Computed values

crystal, space group, system, measured, theory, result
V2FeB6, R-3m, -, -, PBE, theoretical density 5.27 g/cc; formation energy with respect to competing phases 38 meV/atom; atomisation energy per atom 6.47 eV/atom; DOS at E_F 0.39 per eV per atom
boron fluoride oxide, P4₁, -, "B3O3F3 (phase not stated): formation enthalpy -2454 kJ/mol (298.15 K, solution calorimetry)", r2SCAN0, formation enthalpy -2.78 eV/atom
Co₃Fe₄, R3̄m, -, -, r2SCAN, cell volume per atom 11.4 Å^3/atom
HgCdSe2, I-42d, -, -, r2SCAN+rVV10, first-step gravimetric O₂ capacity 10.2 %
Cu₂MgSi₂ (1 0 3), I4/mmm, -, -, r2SCAN, vacuum work function 4.58 eV
InHgBa, Pnma, -, -, r2SCAN, formation enthalpy -0.59 eV/atom
TiF4, I4/mmm, -, TiF4 (Pnma): formation enthalpy -392 kcal/mol, r2SCAN+U, formation enthalpy -3.53 eV/atom
Y2Rh5B2, Pbam, -, -, r2SCAN, net magnetic moment μ 0.00 μ_B/atom
AgCoF8, C2/m, -, -, r2SCAN+U, net magnetic moment μ 0.20 μ_B/atom
caesium hafnium chloride, Fm3̄m, gap: HSE06, -, the Bethe-Salpeter equation (on r2SCAN's bands), E_b^BSE (lowest singlet exciton) 1.937 eV; first bright exciton energy above S_1 368 meV; total oscillator strength of the first bright excitonic transition 1.66 per nm³; lowest bright exciton oscillator strength for optimally polarised light 1.7 per nm³; exciton singlet–triplet splitting 231.3 meV
full-Heusler GaZrCo₂, Fm3̄m, -, -, PBE, cell volume per atom 13.9 Å^3/atom
AlAuS₂, Fdd2, -, -, r2SCAN+rVV10, net magnetic moment μ 0.00 μ_B/atom